Simulation summary

## wurtzite AlN (P63mc), Zn on Al's site next to interstitial H, in its lowest form at each charge
DD-r²SCAN results
remark: the pair may not be bound; not checked against measurements
ε(0/2−) − E_v: 4.57 eV
pressure coefficient of ε(0/-2) − E_V: 1 meV/GPa
pressure coefficient of E_C − ε(0/-2): 43 meV/GPa

## amorphous InGaZnO4 with 6.9 OH per nm², Si atom (bonded to 3 Cl and Si) of intact adsorbed Si2Cl6, coverage 0.86 per nm²
r²SCAN ΔSCF on r²SCAN+rVV10 geometries results
remark: not checked against measurements; one small patch, and a learned potential made the glass; the surface is metastable, as it has a lower form; at best metastable, as a reacted form is lower; a bond of the surface opens
chemical shift ΔE_b of the silicon 2p3/2 binding energy relative to silicon bonded to 3 chlorine atoms and to silicon in Si2Cl6 vapour: -2.03 eV
ΔBE_initial-state(Si 2p3/2) vs. Si bonded to 3 Cl and Si in Si2Cl6(g): -0.96 eV
core-hole screening contribution to the Si 2p3/2 binding energy shift with respect to Si bound to 3 Cl and another Si in gaseous Si2Cl6: -1.07 eV